According to harmonic transition-state theory on r2SCAN+rVV10//rev-vdW-DF2, the dissociation of adsorbed WBr5 into adsorbed WBr4 and Br on H-covered, Si-terminated tetragonal WSi2(112) (7.2 H nm⁻²) (surface cell area 1.24 nm²) (remark: the same calculation in rev-vdW-DF2 missed its lab check on clean surfaces' barriers; the layer rearranges into a higher form than its reference, and a lower one may exist; may be too fast, as any rise to the separated fragments isn't counted) has a log10 of the forward rate coefficient in s⁻¹ at 200 °C of 13.0, a log10 of the forward rate coefficient in s⁻¹ at 300 °C of 13.1 and a log10 of the forward rate coefficient in s⁻¹ at 400 °C of 13.1.
At the RPBE//rev-vdW-DF2 level, the reaction 1/2 [CoCl2]2(g) + 5/3 SiH3N(CH3)2(g) → CoSi(s) + 2/3 SiCl3N(CH3)2(g) + CH3NCH2(g) + 3 H2(g) (remark: this method missed its lab check, putting depositions too far uphill) shows an electronic energy of reaction of -1.86 eV, a Δ$_{r}$G at 200 °C, p$_{i}$ = 1 bar for every gas of -3.24 eV, a Δ$_{r}$G at 300 °C, p$_{i}$ = 1 bar for every gas of -3.47 eV and a Δ$_{r}$G at 400 °C, p$_{i}$ = 1 bar for every gas of -3.71 eV.
At the DFT (r2SCAN) level, an O vacancy holding one H (charge 0; as H on metal; the missing O was bonded to 1 In, 1 Ga and 1 Zn; nearest metals Ga at 2.0 Å, In at 2.1 Å, Zn at 2.5 Å, Zn at 3.3 Å and Zn at 3.7 Å) in amorphous InGaZnO_x (In/Ga/Zn molar ratio 5/1/6) (remark: not checked against measurements; a learned potential made the glass; it may ionize in a larger cell; this form is never the stable one in HSE06) shows a root-mean-square width of the entire electron spin resonance spectrum arising from indium, gallium and hydrogen hyperfine interactions of 524.0 mT, a residual In, Ga and H hyperfine-induced ESR width without the dominant nucleus (SD of the full spectrum about its centre) of 12.7 mT and a participation ratio P of the spin distribution (~160-atom cell, whole cell = 1) of 0.037.
According to r2SCAN-D4//ωB97X-D3(BJ), the gas-phase dissociation Cr(CO)4(PMe3) → Cr(CO)4 + PMe3 (remark: not checked against measurements) has a bond dissociation energy (BDE) at 0 K of 2.04 eV.
At the DD-PBE0 on HSE06 geometries level, Rh on Al's site in α-Al2O3 (R-3c) (charge +1, spin 1/2, about C1 symmetry, nucleus: O with 3 Al at 1.89 to 2.05 Å and 1 Rh at 1.97 Å, 1.97 Å from the atom with the most spin) shows an a$_{iso}$(¹⁷O) of -2.67 MHz, an axial component of the ¹⁷O hyperfine tensor, (A∥ − A$_{iso}$)/2 of -6.01 MHz, an electric quadrupole interaction constant eQV_zz/h of O-17 of -4.32 MHz and a ∫(ρ↑ − ρ↓) dV over the atom's Voronoi cell of 0.025 electrons.
According to RPBE//rev-vdW-DF2, the dissociation of adsorbed N$_{2}$H$_{4}$ into adsorbed NH$_{2}$NH and H on C$_{2}$H$_{5}$-precovered Ru(0001) (5.9 C$_{2}$H$_{5}$ per nm²) (1.02 nm² cell) (remark: not checked against measurements) has a ΔE$_{r}$ (each adsorbed species calculated separately) of -0.81 eV.
At the DFT (r2SCAN) level, an O atom (bonded to 2 In and 2 Ga; 3.65 Å from the defect) at an O vacancy with one H 2.8 Å away (charge -1; as H on metal; the missing O was bonded to 2 In and 2 Ga; the metals nearest to the vacant site are In at 1.8 Å, Ga at 1.9 Å, In at 2.2 Å, Ga at 2.5 Å and Ga at 3.6 Å) in non-crystalline In-Ga oxide of metal composition In:Ga = 2:1 (remark: not checked against measurements; a learned potential made the glass; metals trap two of the electrons, and in HSE06 such forms are almost never as stable as charge +1; includes a lasting rearrangement of the glass; without the cell's charged background, about 0.2 eV higher per unit of positive charge; with the core hole its sign may differ) shows an initial-state contribution to the O 1s binding energy shift from the average over O atoms in the defect-free film of 0.37 eV and an initial-state O 1s core-level binding energy shift relative to the same atom in the defect-free structure of -0.23 eV.
According to RPBE-D3//r2SCAN+rVV10, NMe3 adsorbed on bare monoclinic HfO2(-111) (coverage 0.76 per nm², intact) has an adsorbate binding energy E$_{b}$ (more negative = stronger binding) of -1.28 eV.
At the rev-vdW-DF2 level, an ordered monolayer of the phosphonic acid C6H7O3P (R-PO(OH)2 → RPO3* + H2, R = phenyl) on clean platinum (111) surface (5 molecules per nm², 2 per cell) (remark: this kind of calculation missed its lab check; such changes were mostly too negative) shows a work function difference (coated minus uncoated) of -1.93 eV.
According to HSE06 on r2SCAN+rVV10 geometries, HfO$_{2}$ (polar orthorhombic, Pca2_1) co-doped with Al on 3.12% and Y on 3.12% of cation sites, with charge-compensating vacancies on 1.56% of the O sublattice (stress-free, one quasi-random Hf30AlYO63 cell, lowest unconstrained path found for polarization reversal in 32 formula units) (remark: not checked against measurements) has a ferroelectric switching barrier of 39.4 meV per formula unit.
According to r2SCAN+rVV10, an m-Hf$_{0.5}$Zr$_{0.5}$O$_{2}$ ($\bar{1}$11) slab in vacuum (P21/c, 6 cation layers) (Hf and Zr in alternate planes, with 2 H2O taken up on each face, doped with 1 Ge for Hf per 44 Å² cell, dopants in the second cation layer at the face with the higher vacuum level before doping) (remark: this method missed its lab check) has an E$_{seg}$ of Ge from mid-film, negative = favorable of -0.138 eV per Ge.
According to PBE0-D3(BJ)/SMD//B3LYP-D4, the cleavage of the Ge-O bond in GeF$_{3}$-OSi(OH)$_{3}$ (a model cluster for Ge silicate) by aqueous HCl (3 further explicit waters, etchant at 1 mol/L, its parts already together, associative path) (remark: this method missed its lab check) has a ΔG‡ at 25 °C (maximum rise in G from the reactants or any prior minimum) of 26.7 kJ mol⁻¹ and a base-10 logarithm of the per-bond Eyring rate in s⁻¹ at 25 °C and a pre-associated etchant concentration of 1 mol L⁻¹ of 8.1.
At the PBEsol ΔSCF on r2SCAN+rVV10 geometries level, an N atom (bonded to 2 H and C, and to Zr of the surface; donating an H bond to O) of intact adsorbed (3-aminopropyl)triethoxysilane on hydroxylated monoclinic ZrO$_{2}$($\bar{1}$11) surface (4.5 bridging OH/nm²) (coverage 0.75 per nm²) (remark: not checked against measurements; a bond of the surface opens) shows a core-level N 1s binding-energy shift (relative to N bonded to 2 H and C in gaseous APTES) of -0.57 eV.
At the optB86b-vdW level, a parallel CdCl$_{2}$-on-SnSe$_{2}$ bilayer undergoing a sliding-induced stacking transition from AbC AbC to AbC BcA (sites lettered from the bottom, anions in capitals, strained to a common lattice) (remark: not checked against measurements) shows a lattice constant a of 3.827 Å, a Δ(V$_{vac}$,top − V$_{vac}$,bottom) of -20.0 mV and a switchable P_2D (half the absolute change in vertical dipole per area) of 0.089 pC/m.
At the TASK level, C on Si's site near the interface of nitrided SiO2 on the polar faces of 4H-SiC (3.9 Å into the 4H-SiC from interface 2, the C face, (000-1), of 4H-SiC against nitrided SiO2, at a site bonded to 4 C) (remark: one site in one model; the same calculation in HSE06 missed its lab check) shows a (0/-2) charge transition level above the VBM of 4H-SiC of 2.94 eV.
According to r2SCAN + one-dimensional multiphonon theory with HSE06 coupling, a substitutional fluorine impurity at the oxygen site next to a substitutional hafnium impurity at the silicon site in α-quartz SiO$_{2}$ (P3$_{2}$21) (net spin 1 μB at charge 0 and 0 μB at charge -1, in a metastable form at charge -1) (remark: it has rearranged away from the named sites; one charge is never the lowest (negative U); one vibration describes it poorly; other routes probably dominate; such values missed their lab check badly, and real capture can be far faster) has a hole trapping cross-section at 300 K, direct multiphonon mechanism, trap charge -1 before capture of 1.1e-20 cm².
According to ωB97X-D3(BJ), the transition state of the gas-phase protolysis Ni(CH2CHCH2)Cp + CH3SH → Ni(CH2CHCH2)(CH3S) + CpH (singlet path) has an unsigned imaginary frequency ν$_{i}$ of 841 cm-1 and a Hirshfeld charge of the first reactant fragment of 0.01 e.
At the DFT (r2SCAN) level, an O atom (bonded to 3 In and 1 Zn; 3.57 Å from the defect) at an O vacancy (charge 0; the missing O was bonded to 2 In and 1 Ga; nearest metals Ga at 1.6 Å, In at 1.8 Å, In at 2.5 Å, In at 3.3 Å and In at 3.5 Å) in amorphous InGaZnO_x (In/Ga/Zn molar ratio 4/1/1) (remark: such values missed their lab check; a learned potential made the glass) shows a ¹⁷O quadrupole coupling constant (C_Q) of 1.07 MHz and an electric field gradient asymmetry parameter of 0.32.
At the RPBE//r2SCAN+rVV10 level, the ligand transfer F* + AlCl(CH3)2 → CH3* + AlFCl(CH3), which hands CH3 to a top Sn atom (originally bonded to 6 F) on SnF$_{4}$ (001) (1.65 nm² cell) (remark: r2SCAN+rVV10 missed its lab check on barriers; a higher saddle may lie on the way; the barrier may be largely the molecule's release from another site) shows an E(TS) − E(adsorbed state) of 0.67 eV, a TS energy relative to separated reactants of 0.89 eV, an E$_{a}$,rev (from the adsorbed products) of 2.68 eV and a max_(i<j) (E$_{j}$ − E$_{i}$) along the reaction path, including desorption of 0.89 eV.
At the RPBE on rescaled r2SCAN geometries level, the C-C pair (interstitial C) in Co (Fm-3m) (108-site supercell) (remark: not checked against measurements) shows a maximum binding energy among the configurations examined (attraction positive) of -0.026 eV.
At the binary-encounter-Bethe (BEB) theory on Hartree-Fock orbitals with an ωB97M-V threshold level, gaseous Ni(PF3)2 (name: bis(trifluorophosphine)nickel) (remark: not checked against measurements; its ionization threshold is unsure) shows an ionization rate constant K$_{iz}$ for Maxwellian electrons at T$_{e}$ = 2 eV of 2.8e-16 m³/s, an ionization rate constant K$_{iz}$ for Maxwellian electrons at T$_{e}$ = 3 eV of 1.8e-15 m³/s and an ionization rate constant K$_{iz}$ for Maxwellian electrons at T$_{e}$ = 5 eV of 1.1e-14 m³/s.
At the r2SCAN with semicore states level, an O atom (bonded to 2 Ga and 2 Zn at 1.84 to 2.09 Å) in amorphous In-Ga-Zn oxide (In:Ga:Zn = 1:2:1) (defect-free, quenched sample 5) (remark: such values missed their lab check; a learned potential made the glass) shows a ¹⁷O quadrupole coupling constant (C_Q) of -2.63 MHz.
According to rev-vdW-DF2, the reaction MoBr4* → MoBr3* + Br* on Si-terminated Mo3Si(110) precovered with 14.8 H per nm² (1.35 nm² cell) (remark: this method missed its lab check on clean surfaces' barriers; the layer rearranges into a higher form than its reference, and a lower one may exist) has a transition-state level on the energy profile, with the gas-phase reactant as zero of -2.76 eV and a coverage-induced shift of the transition-state energy from its clean-surface value, both relative to the gas phase of 0.68 eV.
According to DD-r2SCAN, a substitutional molybdenum impurity at the zinc site in ZnO (net spin 1 μB at charge +3 and 2 μB at charge +2) (remark: such values missed their lab check) has a vertical PL energy, conduction band electron captured by the defect at q = +3 of 0.88 eV, a vertical photoionization energy for electron emission from charge state +2 of 3.03 eV, a vertical emission energy for radiative capture of a hole by the defect in charge state +2 of 0.32 eV and a vertical photoionisation energy for hole release from charge state +3 of 2.47 eV.
According to DD-r2SCAN, a substitutional chlorine impurity at the oxygen site next to a substitutional nitrogen impurity at the oxygen site in cuprite Cu$_{2}$O (in its lowest form at each charge) (remark: not checked against measurements) has a (+/0) thermodynamic transition level above the valence band edge of 0.13 eV, a dε(+1/0)/dP, referenced to the VBM of -1 meV/GPa and a linear pressure coefficient of E$_{CBM}$ − ε(+1/0) of 22 meV/GPa.
According to harmonic transition-state theory on r2SCAN+rVV10//rev-vdW-DF2, the reaction H2O2* → OOH* + H* on Rh(111) precovered with 2.5 Me-amd per nm² (1.57 nm² cell, Me-amd: N,N'-dimethylacetamidinate) (remark: the same calculation in rev-vdW-DF2 missed its lab check on clean surfaces' barriers; the slab's lower magnetic state isn't used; may be too fast, as any rise to the separated fragments isn't counted; a reactant or product has no intact minimum) has a log10 of the forward rate coefficient in s⁻¹ at 200 °C of 8.7, a log10 of the forward rate coefficient in s⁻¹ at 300 °C of 9.2 and a log10 of the forward rate coefficient in s⁻¹ at 400 °C of 9.7.
According to DFT (r2SCAN), a substitutional silicon impurity at the yttrium site next to a hydrogen interstitial in cubic Y$_{2}$O$_{3}$ (Ia$\bar{3}$) (charge 0, C3 symmetry, local vibrational mode: the highest of 4, mainly a stretch of Si-H) (remark: the structure may be metastable in r2SCAN) has a harmonic frequency shift on replacing the defect's hydrogen with deuterium of -657.2 cm-1, a harmonic frequency ratio r = ω(H)/ω(D) for deuterium substitution of the defect's hydrogen of 1.390 and a Δω$_{harm}$ (²⁸Si→³⁰Si at defect Si) of -2.5 cm-1.
According to HISS, a Ga dangling bond (backed by three As) with Si in place of the Ga near the interface of Al2O3 on In0.5Ga0.5As(110) (1.1 Å into the In0.5Ga0.5As from interface 1, the upper (110) face of In0.5Ga0.5As against Al2O3) (remark: one site in one model; shallow levels aren't counted) has a charge state with minimum formation energy at the In$_{0.5}$Ga$_{0.5}$As VBM of 2 e and a stable charge q at the In$_{0.5}$Ga$_{0.5}$As conduction-band edge Fermi level position of 0.00 e.
According to TASK on r2SCAN+rVV10 geometries, a short-circuited metal-insulator-metal stack (metal: Pt(111), insulator: wurtzite Al$_{0.67}$Sc$_{0.33}$N(0001)) (8 cation planes thick, ordered alloy with zigzag chains of the rarer cation, fcc Pt strained to fit the film, abrupt single-domain model, with Ru in place of the metal of the electrode's first plane at its top interface, polarized toward the top interface) (remark: the same calculation in HSE06 missed its lab check) has a φ$_{Bn}$ at the interface where P points from the electrode into the film of 2.30 eV, a φ$_{Bn}$ at the interface where P points from the film into the electrode of 2.27 eV, a hole SBH at the interface on the tail side of the polarization vector of 1.63 eV and a p-type Schottky barrier with polarisation pointing towards the interface of 1.66 eV.
At the RPBE ΔSCF on r2SCAN+rVV10 geometries level, a surface Ru atom (bonded to 6 Al and 4 Ru, and to 3 C of the adsorbate; 0.4 Å above the adsorbate-free surface's top heavy atom) beside intact adsorbed (2,4-dimethylpentadienyl)(ethylcyclopentadienyl)ruthenium on bare RuAl(110) (coverage 1.00 per nm²) (remark: its lab check passed, but had no case like this; partly dissociated, with a bond stretched by over 18%; its calibration, in a metal, may not carry over) shows a Ru 3d5/2 binding energy (referenced to the Fermi level, calibrated to one measured line) of 279.43 eV.
According to DFT (r2SCAN), a Zn atom (bonded to 4 O; 2.47 Å from the defect) at interstitial H (charge +1; as a hydroxyl; nearest metals Zn at 2.4 Å, Zn at 2.5 Å, Zn at 2.5 Å, Zn at 2.6 Å and Zn at 2.8 Å) in non-crystalline Ga-Zn oxide of metal composition Ga:Zn = 1:5 (remark: not checked against measurements; a learned potential made the glass; includes a lasting rearrangement of the glass; without the cell's charged background, about 0.2 eV higher per unit of positive charge; with the core hole its sign may differ) has an initial-state contribution to the Zn 1s binding energy shift from the average over Zn atoms in the defect-free film of -0.54 eV and an initial-state Zn 1s core-level binding energy shift relative to the same atom in the defect-free structure of 0.15 eV.
At the ωB97M-V//ωB97X-D3(BJ) level, the reactant complex for abstraction by Br from Al(N(CH$_{3}$)$_{2}$)3 in the gas phase, yielding Al(CH$_{3}$NCH$_{2}$)(N(CH$_{3}$)$_{2}$)2 and HBr (doublet) (remark: not checked against measurements) shows an enthalpy relative to the separated reactants at 298 K of -184.0 kJ mol⁻¹.